First-principles data

Formula, Space group, Method, Calculated band gap [eV]
trigonal WNbSe2Te2, P3m1, r2SCAN+rVV10, 0.00